Pb2CrO4 (I4/mmm), using the Ba2CrO4 cell parameters by LDA => density of electronic states g(E) within roughly 0.2 eV on either side of the Fermi level 0.435 states/eV per atom, electron spin polarization in an energy window around EF 99.27 %, largest single-site spin moment (m_max) 1.834 Bohr magnetons
MgWRh2 (P4/mmm), +4.5% isotropic strain within the (100) plane by r2SCAN => density of electronic states g(E) within roughly 0.2 eV on either side of the Fermi level 0.659 states/eV per atom, ⟨σ∥⟩ (tension positive) 12.26 GPa
Sc2GeTe (P6_3/mmc) by PBEsol => density of electronic states g(E) within roughly 0.2 eV on either side of the Fermi level 0.231 states/eV per atom, modulus of rigidity (Hill average) 43.60 GPa, VRH Young's modulus 109.7 GPa, C11 116.1 GPa, C12 49.38 GPa, C13 55.78 GPa
HfW (P4/nmm) by PBEsol => density of electronic states g(E) within roughly 0.2 eV on either side of the Fermi level 1.248 states/eV per atom, mean magnitude of the group velocity on the Fermi surface 3.421 10⁵ m/s, Drude plasma energy ħω_p averaged over directions 5.447 eV, free-carrier plasma energy in the ab plane 6.005 eV, intraband plasma frequency ωp (E ∥ c) 4.108 eV, direction-averaged resistivity scaling figure of merit (ρ0λ) 7.144 10⁻¹⁶ Ω m²
PtCuAgZn (P4mm) by rSCAN => density of electronic states g(E) within roughly 0.2 eV on either side of the Fermi level 0.265 states/eV per atom, mean magnitude of the group velocity on the Fermi surface 9.462 10⁵ m/s
Nb4GeSiN2 (P-6m2) by LDA => density of electronic states g(E) within roughly 0.2 eV on either side of the Fermi level 0.473 states/eV per atom
RuSn2 (I4/mcm), +1% isotropic strain within the (110) plane by optB88-vdW => density of electronic states g(E) within roughly 0.2 eV on either side of the Fermi level 0.728 states/eV per atom, E(ε) − E(0) 2.399 meV/atom, ⟨σ∥⟩ (tension positive) 1.833 GPa
TiN (titanium mononitride), -2% isotropic strain within the (111) plane by HSE06 => density of electronic states g(E) within roughly 0.2 eV on either side of the Fermi level 0.311 states/eV per atom, mean magnitude of the group velocity on the Fermi surface 9.370 10⁵ m/s, E(ε) − E(0) 15.40 meV/atom, ⟨σ∥⟩ (tension positive) -13.52 GPa
TaNb2Si6 (C222) by r2SCAN => density of electronic states g(E) within roughly 0.2 eV on either side of the Fermi level 0.344 states/eV per atom
Ti2InZn (P4/mmm) by LAK => density of electronic states g(E) within roughly 0.2 eV on either side of the Fermi level 1.076 states/eV per atom, mean magnitude of the group velocity on the Fermi surface 2.294 10⁵ m/s
Nb3AlC (Pm-3m) by PBEsol => density of electronic states g(E) within roughly 0.2 eV on either side of the Fermi level 1.295 states/eV per atom, modulus of rigidity (Hill average) 27.44 GPa, VRH Young's modulus 78.74 GPa, C11 244.8 GPa, C12 179.3 GPa, C44 24.38 GPa
MgTiGa2 (P4/mmm), -0.8% [001] uniaxial strain by PBEsol => density of electronic states g(E) within roughly 0.2 eV on either side of the Fermi level 0.370 states/eV per atom, mean magnitude of the group velocity on the Fermi surface 5.336 10⁵ m/s, E(ε) − E(0) 0.466 meV/atom, uniaxial stress σ (positive in tension) -1.203 GPa